Calculated properties

With LAK, we obtain for TiCrP [P-62m] (+1.6% biaxial strain in the (0001) plane) a computed E_gap of 0.00 eV. With HSE06 hybrid DFT, we obtain for MgHg2Zn2Te5 [C2221] a mass per unit volume of 6.123 g cm⁻³, an average nearest-neighbour interatomic distance of 2.730 Å, an a-axis length of 6.378 Å, a lattice constant b of 31.86 Å and a unit-cell edge length c of 6.377 Å. Calculations on AuNi₂La₂ [Cmmm] (under biaxial strain of -2.4% in the (001) plane) with r2SCAN meta-GGA yield a longest Au bond length in the first coordination shell of 2.691 Å and a strain component in the direction normal to (001) of 2.640 %. Calculations on Cu₃Mo [P6₃/mmc] with r2SCAN meta-GGA yield a N(E) within ~0.2 eV of E_F of 0.746 states/eV per atom and a ΔE relative to Pmmn of 1.70 meV per atom. With r2SCAN meta-GGA, we obtain for In₂Te [Cmcm] (under 4 GPa) a mean atomic volume of 27.8 Å³ per atom. Calculations on CrInCs₂Cl₆ [Fm3̄m] (fixed Cs₂InCrBr₆ cell) with DFT (PBEsol) yield a magnetization M of 0.30 μB per atom. Calculations on AlSe₂ [Pa3̄] with OFR2 yield a N(E) within ~0.4 eV of E_F of 0.617 states/eV per atom. With PET-OMat-S (machine-learned potential), we obtain for Bi₃Sn₄In₄Sb [P4̄3m] (under 1.5 GPa) a mean atomic volume of 33.4 Å³ per atom.